## the gas-phase ligand exchange Rh(Me-amd)(CO)2 + SiH2Cl2 → RhCl(CO)2 + SiH2ClN(C(CH3)(NCH3))(CH3), Me-amd: N,N'-dimethylacetamidinate
ωB97M-V//ωB97X-D3(BJ) results
remark: not checked against measurements
ΔH of reaction at 298 K: 58.5 kJ mol⁻¹
reaction Gibbs free energy (T = 100 °C, p = 1 bar): 51.0 kJ mol⁻¹
reaction Gibbs free energy (T = 200 °C, p = 1 bar): 48.8 kJ mol⁻¹
reaction Gibbs free energy (T = 300 °C, p = 1 bar): 46.6 kJ mol⁻¹
reaction Gibbs free energy (T = 400 °C, p = 1 bar): 44.3 kJ mol⁻¹